First-principles data

Task: estimate the PBEsol result for Pt3ZnGa2 (space group P4/mmm).
Answer: lowest optical phonon at the zone centre (negative if imaginary) 42.39 cm⁻¹

Task: estimate the HSE06+D3(BJ) result for Hf<sub>3</sub>Te<sub>2</sub> (hafnium telluride) (space group No. 139) (under biaxial strain of +1.5% in the (001) plane).
Answer: volume 23.3 Å³ per atom

Q: What does HSE06+D3(BJ) give for Pt<sub>3</sub>SSe<sub>2</sub>Te<sub>3</sub> (space group No. 156) (ε_[1-100] = +2%, uniaxial)?
A: The calculated band gap is 0.00 eV.

Task: estimate the HSE06 result for Rb<sub>2</sub>GeF<sub>4</sub>Br<sub>2</sub> (space group No. 139) (under biaxial strain of +0.75% in the (100) plane).
Answer: calculated band gap 5.30 eV

Q: What does PBEsol give for YScIn<sub>2</sub>N<sub>4</sub> (yttrium scandium indium nitride) (space group No. 25) (ε_[001] = -2%, uniaxial)?
A: The energy relative to the unstrained cell is 4.634 meV/atom and the uniaxial stress, positive in tension is -5.912 GPa.

Q: What does LDA give for chalcopyrite MgSiAs2 (space group I-42d) (-3% biaxial strain in the (001) plane)?
A: The energy relative to the unstrained cell is 9.429 meV/atom and the mean in-plane stress, positive in tension is -2.266 GPa.

Q: What does HSE06 give for ScIrGa2 (space group Cmcm)?
A: The bulk modulus is 126 GPa.

Task: estimate the PBEsol result for A15 V3Au (space group Pm-3n) (+1.6% biaxial strain in the (110) plane, other dimensions held).
Answer: lowest optical phonon at the zone centre (negative if imaginary) 78.55 cm⁻¹

Task: estimate the r2SCAN result for In<sub>4</sub>GaAl<sub>3</sub>As<sub>8</sub> (indium gallium aluminum arsenide) (space group No. 115).
Answer: density 4.923 g/cm³, mean distance to the nearest neighbour 2.515 Å, lattice constant a 4.159 Å, lattice constant c 23.58 Å and mean distance from the As site to its 4 nearest neighbours 2.551 Å

Q: What does HSE06 give for GaScIn2N4 (space group Cm) (-1% biaxial strain in the (100) plane)?
A: The volume is 11.3 Å³ per atom.

Q: What does HSE06 give for Ba<sub>2</sub>Ag<sub>2</sub>Bi<sub>2</sub>Se<sub>5</sub>S (space group No. 6)?
A: The highest zone-centre vibration of the computed cell is 213.5 cm⁻¹ and the energy of mixing from BaAgBiSe3 and BaAgBiS3 in the P21/m structure is 2.983 meV/atom.

Q: What does HSE06 give for Ti<sub>2</sub>ZrVGe<sub>2</sub> (titanium zirconium vanadium germanide) (space group No. 115) (under biaxial strain of -1% in the (001) plane)?
A: The lowest optical phonon at the zone centre (negative if imaginary) is 118.2 cm⁻¹.

Q: What does r2SCAN give for Be<sub>2</sub>SbN<sub>3</sub> (space group No. 36)?
A: The mean electron effective mass is 0.32 electron masses.

Q: What does HSEsol give for intermetallic Mg<sub>2</sub>CuPt<sub>3</sub>Zn<sub>6</sub> (space group No. 44)?
A: The volume is 15.7 Å³ per atom.

Q: What does LDA give for AsPTe<sub>3</sub> (space group No. 10)?
A: The volume is 25.7 Å³ per atom.

Task: estimate the r2SCAN result for BaInP (space group P3m1) (remark: doubtful: two programs disagree under PBEsol).
Answer: mean electron effective mass 0.85 electron masses